DFT results

IrAl(110)/O-terminated α-quartz SiO2(0001) coincidence interface with Al substituted on Ir sites, antisite substitution at the most open Ir site, coverage one antisite per 1.27 nm², 10:6 surface-cell coincidence, twist 0°, SiO2 strained 1.4%/-0.6% / r²SCAN (remark: not checked against measurements; an idealized interface, with no sites tried inside the SiO2; the partner has distorted; the host has moments that may be an artifact) / segregation energy relative to a substitutional site in bulk IrAl (negative = favorable segregation) -5.19 eV
IrAl (CsCl prototype), Σ3 (111)[1-10] symmetric tilt grain boundary, Sn on Ir site, areal solute density 1/0.62 nm⁻² / PBEsol (remark: not checked against measurements) / energy change on moving the solute from a substitutional site in bulk IrAl to the most stable segregation site -2.90 eV